DD-RSH-CAM with spin-orbit coupling run on barium iodide (BaI2) in Pmn2_1, orthorhombic finished: computed band gap = 5.54 eV
hybrid DFT (HSE06) run on LiTaN2 in I4_1/amd, tetragonal finished: computed band gap = 0.82 eV
r2SCAN+D4 run on LiAu2PS4 in I222, orthorhombic finished: computed band gap = 1.79 eV
hybrid DFT (HSE06) run on KB5C in Pnma, orthorhombic finished: computed band gap = 1.87 eV